DFT results

With DFT-HSE06, we obtain for ScZr2Au3Al3 (space group Amm2) (biaxially strained by -1% in the (001) plane) a calculated band gap of 0.0 eV.
Experimentally, SrBi2O6 (P-31m) at ambient pressure has an optical gap of 2.0 eV (diffuse reflectance). With HSE06@PBE, we obtain for SrBi2O6 (space group P-31m) (at 7.5 GPa) a calculated band gap of 2.9 eV.
With DFT-HSE06, we obtain for PbCd2ZnSe4 (space group Cm) (+1.6% equibiaxial strain in (010), other strain components zero) a calculated band gap of 1.0 eV.
Calculations on Ag2InSbSe4 (space group I-4m2) (biaxially strained by +0.5% in the (001) plane) with DFT-HSE06 yield a calculated band gap of 0.0 eV.